Computed values

[MACE-MPA-0 (machine-learned potential)] Li2HAsS4 [P1, no. 1]: wavenumber of the lowest-lying optical phonon at the Brillouin zone centre (negative if imaginary) = 90.33 cm⁻¹
[r²SCAN] K2AgCoCl6 (potassium silver cobalt chloride) [P-3m1, no. 164]: wavenumber of the lowest-lying optical phonon at the Brillouin zone centre (negative if imaginary) = 26.94 cm⁻¹
[rev-vdW-DF2] As2S2Se [R-3m, no. 166]: wavenumber of the lowest-lying optical phonon at the Brillouin zone centre (negative if imaginary) = -25.45 cm⁻¹
[SevenNet-0 (machine-learned potential)] TiRuO4 (titanium ruthenium oxide) [C2/m, no. 12]: wavenumber of the lowest-lying optical phonon at the Brillouin zone centre (negative if imaginary) = 95.37 cm⁻¹
[SevenNet-0 (machine-learned potential)] CsScTe2 (cesium scandium telluride) [P63/mmc, no. 194]: wavenumber of the lowest-lying optical phonon at the Brillouin zone centre (negative if imaginary) = 20.33 cm⁻¹
[HSE06+D3(BJ)] C2H4N2S2 [P21/c, no. 14], at 3 GPa: wavenumber of the lowest-lying optical phonon at the Brillouin zone centre (negative if imaginary) = 83.05 cm⁻¹
[SevenNet-l3i5 (machine-learned potential)] Mn3Fe3Pt2Ni4 [P2/m] (remark: doubtful: it relaxed to a cell whose proportions differ from the given one's by over 8%): wavenumber of the lowest-lying optical phonon at the Brillouin zone centre (negative if imaginary) = 67.59 cm⁻¹
[PBEsol+U] Ca-Mg-La compound CaMg6La [P-6m2, no. 187]: wavenumber of the lowest-lying optical phonon at the Brillouin zone centre (negative if imaginary) = 52.40 cm⁻¹